Computed values

At the r²SCAN level, LiYMgWN₄ in Pna2₁, #33 shows a total magnetic moment per atom of 0.00 Bohr magnetons per atom. According to HSE, CsTa₃O₈ in Cmcm, #63 has a total magnetic moment per atom of 0.00 Bohr magnetons per atom. At the r²SCAN level, TaCrNiB2 in Imm2 shows a total magnetic moment per atom of 0.00 Bohr magnetons per atom. At the r²SCAN level, ThIrSb in P-62m, #189 shows a total magnetic moment per atom of 0.00 Bohr magnetons per atom. At the GGA-PBEsol level, Ti₂ReSi in Ama2, #40 shows a total magnetic moment per atom of 0.00 Bohr magnetons per atom. According to r2SCAN+U, Co2MnGa2O8 in C2/m has a total magnetic moment per atom of 0.00 Bohr magnetons per atom. According to r²SCAN, ordered Sr₀.₅Ca₀.₅NiH₃ in P4/mmm, #123 has a total magnetic moment per atom of 0.00 Bohr magnetons per atom. According to r²SCAN, Zn₂Al₂SbAsTe₂ in P2₁, #4 has a total magnetic moment per atom of 0.00 Bohr magnetons per atom. According to r2SCAN+rVV10, Zn₅OS₄ in I-4, #82 has a total magnetic moment per atom of 0.00 Bohr magnetons per atom. According to r²SCAN, Suzuki-type Li₆MgBr₈ has a total magnetic moment per atom of 0.00 Bohr magnetons per atom. At the r2SCAN+U level, MgBeO2 in P3m1 shows a total magnetic moment per atom of 0.00 Bohr magnetons per atom. According to r²SCAN, Hf₄C₃ in C2/m, #12 has a total magnetic moment per atom of 0.00 Bohr magnetons per atom. According to r²SCAN, NaAl₃ in R-3m, #166 has a total magnetic moment per atom of 0.00 Bohr magnetons per atom. According to r2SCAN+U, Ni₄MnO₅ in R-3m, #166 has a total magnetic moment per atom of 0.00 Bohr magnetons per atom. At the r²SCAN level, sodium tantalum oxide in R3c, #161 shows a total magnetic moment per atom of 0.00 Bohr magnetons per atom. At the r2SCAN+rVV10 level, BiSbSeS₃ in C2/m, #12 shows a total magnetic moment per atom of 0.00 Bohr magnetons per atom. At the r²SCAN level, ordered Mg₀.₈Cd₀.₂S in R-3m, #166 shows a total magnetic moment per atom of 0.00 Bohr magnetons per atom. According to r2SCAN+U, Cu₄Co₃AlO₈ in P2/m, #10 has a total magnetic moment per atom of 0.00 Bohr magnetons per atom. At the r2SCAN+rVV10 level, CuCdSnGeSiAs₅ in P1, #1 shows a total magnetic moment per atom of 0.00 Bohr magnetons per atom. At the r²SCAN level, Li5C18As in P-6m2 shows a total magnetic moment per atom of 0.00 Bohr magnetons per atom. At the r²SCAN level, Dy₂YPbB in P4/mmm, #123 (remark: 4f moments left out) shows a total magnetic moment per atom of 0.00 Bohr magnetons per atom. At the r2SCAN+rVV10 level, boric oxide-II shows a total magnetic moment per atom of 0.00 Bohr magnetons per atom. According to r2SCAN+rVV10, KSrHfWO₆ in F-43m, #216 has a total magnetic moment per atom of 0.00 Bohr magnetons per atom. At the r²SCAN level, Al₁₆SiSb₁₅ in I-43m, #217 shows a total magnetic moment per atom of 0.00 Bohr magnetons per atom.